Computed values

compound	symmetry	system	method	remark	result
MgAuZn intermetallic	Pm	cell parameters taken from MgRhZn	vdW-DF2	-	near-Fermi-level density of states (DOS, window half-width ≈ 0.2 eV) 0.285 states/eV per atom
SrGaAlS4	P4/nbm	-	GGA-PBEsol	without LO-TO splitting	highest optical phonon frequency at Γ 479 cm⁻¹
W2GaAlY2O12	P-3	-	GGA-PBEsol	-	G_VRH 70.75 GPa; Hill-averaged Young's modulus 172.7 GPa; C11 239.3 GPa; C12 78.17 GPa; C13 42.26 GPa
RbAuSe (rubidium gold selenide)	Cmcm	cell parameters taken from CsAuSe	HSE	-	computed lowest direct bandgap 2.743 eV
ZnAl2O4 spinel	Fd-3m	-2.25% uniaxial strain along [110]	TPSSh	-	computed band-gap energy 5.17 eV
SnMg4SiO8	I-4	-	HSE	-	computed lowest direct bandgap 4.697 eV
LaAg2Al2 intermetallic	I4/mmm	biaxial ε∥ = +0.75%, (110) plane	PET-MAD-S 1.6 (machine-learned potential)	doubtful: it relaxed to a cell whose proportions differ from the given one's by over 8%	lowest Γ-point phonon frequency excluding acoustic modes (imaginary reported as negative) 81.44 cm⁻¹
Zr2RuIn intermetallic	P4/mmm	-	HSE	-	computed band-gap energy 0.00 eV
Hg4SSeTe2	I-42m	-	MS2	-	computed band-gap energy 0.00 eV
Au3AgZn4	R-3m	at 20 GPa	r2SCAN+SOC	-	mean atomic volume 13.8 Å^3/atom
EuAl2GaSi (europium aluminum gallium silicide)	I4mm	-	HSE	-	computed band-gap energy 0.00 eV
CdPdAu6 intermetallic	I4/mmm	pressurized to 4 GPa	r²SCAN	-	lowest Γ-point phonon frequency excluding acoustic modes (imaginary reported as negative) 55.45 cm⁻¹
Fe7Pt intermetallic	Im-3m	-	r²SCAN	-	near-Fermi-level density of states (DOS, window half-width ≈ 0.2 eV) 0.422 states/eV per atom; spin polarisation of the electronic states near the Fermi level -38.74 %; highest spin moment of any atom 2.929 Bohr magnetons
Cs2SrCaI2Br4	I4/mmm	-	MACE-MPA-0 (machine-learned potential)	-	lowest Γ-point phonon frequency excluding acoustic modes (imaginary reported as negative) -32.23 cm⁻¹
PtSnZr2Se4Te4	Cm	-	BEEF-vdW	-	mean atomic volume 30.5 Å^3/atom
MgRb2SiO4	I-42m	-	GGA-PBEsol	-	mean atomic volume 15.6 Å^3/atom